r2SCAN+rVV10 gives As2BaBi2 (R-3m, No. 166) a mean net atomic charge of Ba from Bader analysis of 1.32 e, a mean net atomic charge of Bi from Bader analysis of 0.29 e and a mean net atomic charge of As from Bader analysis of -0.95 e.
r2SCAN+rVV10 gives N6Zn (P21/c, No. 14) a mean net atomic charge of Zn from Bader analysis of 1.30 e and a mean net atomic charge of N from Bader analysis of -0.22 e.
r2SCAN predicts that EuGe2Rh2 (I4/mmm, No. 139) has a mean net atomic charge of Eu from Bader analysis of 1.40 e, a mean net atomic charge of Rh from Bader analysis of -0.61 e and a mean net atomic charge of Ge from Bader analysis of -0.09 e.
r2SCAN predicts that CdPd2Pt (Cmmm, No. 65) has a mean net atomic charge of Pd from Bader analysis of -0.12 e, a mean net atomic charge of Pt from Bader analysis of -0.31 e and a mean net atomic charge of Cd from Bader analysis of 0.56 e.
r2SCAN gives BaGaMgZn (R3m, No. 160) a mean net atomic charge of Ba from Bader analysis of 1.19 e, a mean net atomic charge of Mg from Bader analysis of 1.38 e, a mean net atomic charge of Zn from Bader analysis of -1.12 e and a mean net atomic charge of Ga from Bader analysis of -1.46 e.
r2SCAN gives BiCoSc4 (C2/c, No. 15) a mean net atomic charge of Sc from Bader analysis of 1.22 e, a mean net atomic charge of Co from Bader analysis of -2.80 e and a mean net atomic charge of Bi from Bader analysis of -2.07 e.
r2SCAN predicts that AgCaTl (P-6m2, No. 187) has a mean net atomic charge of Ca from Bader analysis of 1.39 e, a mean net atomic charge of Ag from Bader analysis of -0.65 e and a mean net atomic charge of Tl from Bader analysis of -0.74 e.
r2SCAN predicts that Au3Ni (P4/mmm, No. 123) has a mean net atomic charge of Ni from Bader analysis of 0.39 e and a mean net atomic charge of Au from Bader analysis of -0.13 e.
r2SCAN+rVV10 predicts that C6H4N3Cl (P-1, No. 2) has a mean net atomic charge of C from Bader analysis of 0.59 e, a mean net atomic charge of H from Bader analysis of 0.12 e, a mean net atomic charge of N from Bader analysis of -1.29 e and a mean net atomic charge of Cl from Bader analysis of -0.17 e.
r2SCAN+rVV10 predicts that RbGdHgSe3 (Cmcm) has a mean net atomic charge of Rb from Bader analysis of 0.82 e, a mean net atomic charge of Gd from Bader analysis of 1.87 e, a mean net atomic charge of Hg from Bader analysis of 0.22 e and a mean net atomic charge of Se from Bader analysis of -0.97 e.
r2SCAN predicts that BiNaO8S2 (P21/m, No. 11) has a mean net atomic charge of Na from Bader analysis of 0.92 e, a mean net atomic charge of Bi from Bader analysis of 2.20 e, a mean net atomic charge of S from Bader analysis of 4.07 e and a mean net atomic charge of O from Bader analysis of -1.41 e.
r2SCAN gives Sr2Rh5B4 (Fmmm) a mean net atomic charge of Sr from Bader analysis of 1.38 e, a mean net atomic charge of Rh from Bader analysis of -0.45 e and a mean net atomic charge of B from Bader analysis of -0.13 e.
r2SCAN gives IrRu2W (Cmcm, No. 63) a mean net atomic charge of W from Bader analysis of 1.07 e, a mean net atomic charge of Ru from Bader analysis of -0.15 e and a mean net atomic charge of Ir from Bader analysis of -0.77 e.
r2SCAN predicts that Sr2TiPd3Sb4 (P-4m2) has a mean net atomic charge of Sr from Bader analysis of 1.44 e, a mean net atomic charge of Ti from Bader analysis of 1.25 e, a mean net atomic charge of Pd from Bader analysis of -0.75 e and a mean net atomic charge of Sb from Bader analysis of -0.47 e.
r2SCAN+rVV10 predicts that GeTe4Y (Cmc21, No. 36) has a mean net atomic charge of Y from Bader analysis of 1.76 e, a mean net atomic charge of Ge from Bader analysis of 0.22 e and a mean net atomic charge of Te from Bader analysis of -0.49 e.
r2SCAN+rVV10 predicts that Cl5Sn2Tl (I4/mcm, No. 140) has a mean net atomic charge of Tl from Bader analysis of 0.78 e, a mean net atomic charge of Sn from Bader analysis of 1.32 e and a mean net atomic charge of Cl from Bader analysis of -0.69 e.
r2SCAN predicts that AlMnV6 (Pm-3, No. 200) has a mean net atomic charge of V from Bader analysis of 0.24 e, a mean net atomic charge of Mn from Bader analysis of -1.04 e and a mean net atomic charge of Al from Bader analysis of -0.42 e.
r2SCAN predicts that Ni2P2Pr (I4/mmm, No. 139) has a mean net atomic charge of Pr from Bader analysis of 1.58 e, a mean net atomic charge of Ni from Bader analysis of 0.00 e and a mean net atomic charge of P from Bader analysis of -0.79 e.
r2SCAN predicts that Al2Au4ScTi (P4/mmm, No. 123) has a mean net atomic charge of Sc from Bader analysis of 1.64 e, a mean net atomic charge of Ti from Bader analysis of 1.54 e, a mean net atomic charge of Au from Bader analysis of -1.55 e and a mean net atomic charge of Al from Bader analysis of 1.51 e.
r2SCAN predicts that Ag2InS4Sc (I-4, No. 82) has a mean net atomic charge of Ag from Bader analysis of 0.44 e, a mean net atomic charge of Sc from Bader analysis of 1.84 e, a mean net atomic charge of In from Bader analysis of 1.36 e and a mean net atomic charge of S from Bader analysis of -1.02 e.
r2SCAN+rVV10 predicts that HgC12N6H8Br2 (P-1) has a mean net atomic charge of Hg from Bader analysis of 0.85 e, a mean net atomic charge of C from Bader analysis of 0.35 e, a mean net atomic charge of N from Bader analysis of -0.82 e, a mean net atomic charge of H from Bader analysis of 0.10 e and a mean net atomic charge of Br from Bader analysis of -0.47 e.
r2SCAN predicts that AlGaPt2Ta2 (Pm, No. 6) has a mean net atomic charge of Ta from Bader analysis of 1.59 e, a mean net atomic charge of Pt from Bader analysis of -2.68 e, a mean net atomic charge of Ga from Bader analysis of 0.29 e and a mean net atomic charge of Al from Bader analysis of 1.89 e.
r2SCAN+rVV10 gives AgCsSSe2Zr (P21/m, No. 11) a mean net atomic charge of Cs from Bader analysis of 0.80 e, a mean net atomic charge of Ag from Bader analysis of 0.25 e, a mean net atomic charge of Zr from Bader analysis of 2.07 e, a mean net atomic charge of Se from Bader analysis of -1.08 e and a mean net atomic charge of S from Bader analysis of -0.97 e.
r2SCAN predicts that MoNZr (P4/nmm, No. 129) has a mean net atomic charge of Zr from Bader analysis of 1.96 e, a mean net atomic charge of Mo from Bader analysis of -0.10 e and a mean net atomic charge of N from Bader analysis of -1.86 e.
r2SCAN+rVV10 predicts that C2H8CdN4O8Re2S2 (P-1, No. 2) has a mean net atomic charge of S from Bader analysis of -0.24 e.
r2SCAN predicts that CInMn3 (Pm-3m, No. 221) has a mean net atomic charge of Mn from Bader analysis of 0.69 e, a mean net atomic charge of In from Bader analysis of -0.37 e and a mean net atomic charge of C from Bader analysis of -1.71 e.
r2SCAN+U gives 2H-AgNiO2 (P63/mmc, No. 194) a mean net atomic charge of Ag from Bader analysis of 0.56 e, a mean net atomic charge of Ni from Bader analysis of 1.43 e and a mean net atomic charge of O from Bader analysis of -1.00 e.
r2SCAN predicts that CmRhIr (Imma, No. 74) has a mean net Bader charge per curium atom of 1.38 e, a mean net atomic charge of Rh from Bader analysis of -0.54 e and a mean net atomic charge of Ir from Bader analysis of -0.85 e.
r2SCAN+rVV10 predicts that SrCd3Br8 (R-3m) has a mean net atomic charge of Sr from Bader analysis of 1.57 e, a mean net atomic charge of Cd from Bader analysis of 1.08 e and a mean net atomic charge of Br from Bader analysis of -0.60 e.
r2SCAN predicts that Ca4Ag2Ge (R-3m) has a mean net atomic charge of Ca from Bader analysis of 1.30 e, a mean net atomic charge of Ag from Bader analysis of -1.69 e and a mean net atomic charge of Ge from Bader analysis of -1.83 e.
r2SCAN gives Ag12Sr (I4/mmm, No. 139) a mean net atomic charge of Sr from Bader analysis of 1.44 e and a mean net atomic charge of Ag from Bader analysis of -0.12 e.
r2SCAN gives Ca3Ge4Rh4 (Immm, No. 71) a mean net atomic charge of Ca from Bader analysis of 1.43 e, a mean net atomic charge of Rh from Bader analysis of -0.85 e and a mean net atomic charge of Ge from Bader analysis of -0.22 e.